## monoclinic Se₄TaW (C2/m), +1% uniaxial strain along [001]
PBE+D3(BJ) results
lattice constant a: 25.89 Å
lattice constant b: 3.344 Å
lattice constant c: 5.868 Å
density: 9.134 g/cm³
mean distance to the nearest neighbour: 2.554 Å
shortest distance from Ta to its first shell of neighbours: 2.572 Å
experimental value: unstrained W0.50Ta0.50Se2 (alloy, CdCl2 type, R-3m): density = 8.999 g/cm³ (powder, X-ray density)

## tetragonal BaO₆Ru₂Sr (P4/mmm)
r2SCAN results
net moment: 0.42 μB/atom

## Zr2TaNbN4 (Pmm2), -1% biaxial strain in the (001) plane
PET-MAD-S 1.6 (machine-learned potential) results
energy relative to the unstrained cell: 3.851 meV/atom
mean in-plane stress, positive in tension: -5.597 GPa

## LiInF4 (R-3m)
PBE results
remark: without LO-TO splitting
top optical phonon: 472 cm-1

## wurtzite SiGe (P63mc), +2.4% biaxial strain in the (10-10) plane, other dimensions held
PBEsol results
energy relative to the unstrained cell: 15.03 meV/atom
mean in-plane stress, positive in tension: 4.452 GPa

## trigonal Cd₅MgS₆ (P31m), +3% uniaxial strain along [0001]
HSE06 results
computed smallest direct gap: 2.237 eV

## zinc-blende SnC (F-43m)
HSE06@PBE results
computed band gap: 1.55 eV

## InScN2 (P3m1), on the lattice of YScN2
PBEsol results
computed smallest direct gap: 1.243 eV

## trigonal CdCl₂ (P-3m1)
HSE06@PBE results
computed band gap: 4.79 eV
experimental value: CdCl2 (phase not stated): band gap = 6.7 eV (35 K, approximate, onset of interband transition above exciton peak, reflectance)

## orthorhombic CoLu₄Sn₈ (Pmm2), +1% biaxial strain in the (001) plane
r2SCAN results
volume: 24.1 Å³/atom

## orthorhombic HfMg₄S₈Ti (P222₁)
MACE-MPA-0+D3(BJ) (machine-learned potential) results
energy of formation: -1.50 eV/atom

## rhombohedral Co₃NiSi₄ (R3), at 6 GPa
LDA results
volume: 10.2 Å³/atom

## cubic Ca₂InLi (Fm-3m)
PBE+D3(BJ) results
bulk modulus: 30 GPa

## cubic CdLu₂S₄ (Fd-3m), -1.6% biaxial strain in the (001) plane
r2SCAN results
energy relative to the unstrained cell: 3.412 meV/atom
mean in-plane stress, positive in tension: -1.300 GPa

## Zr3Se2S4 (P-1), on the lattice of Sn3Se2S4
HSE06@PBE results
computed smallest direct gap: 2.171 eV

## orthorhombic Ba₂Sb₂Zn (Ibam), +1% biaxial strain in the (001) plane, other dimensions held
PBE results
energy relative to the unstrained cell: 1.947 meV/atom
mean in-plane stress, positive in tension: 0.840 GPa

## monoclinic Pb₃Se₂Te (C2/m), C2/m order
MACE-MPA-0 (machine-learned potential) results
energy of formation: -0.52 eV/atom

## B2 W₀.₅Mo₀.₅
PBEsol results
density of states within about 0.2 eV of the Fermi level: 0.547 states/eV per atom

## Ag2SeP (R-3m)
PBE+D3 results
density of states within about 0.2 eV of the Fermi level: 0.520 states/eV per atom
mean Fermi velocity: 7.037 10⁵ m/s

## hexagonal B₃N₄Sc (P-6m2)
PBE+D3(BJ) results
volume: 10.6 Å³/atom

## MoCoSi (F-43m), -1% biaxial strain in the (001) plane
PBEsol results
net moment: 0.16 μB/atom

## hexagonal PbSi (P6₃/mmc)
r2SCAN results
density of states within about 0.2 eV of the Fermi level: 0.552 states/eV per atom

## cubic CuO₈Rh₄Zn (F-43m), -1.2% biaxial strain in the (111) plane
PET-OMAD-S (machine-learned potential) results
volume: 10.8 Å³/atom

## rhombohedral C₃Nb₂SiTa₂ (R3m), -1.5% uniaxial strain along [0001]
LDA results
mean transverse strain: 0.467 %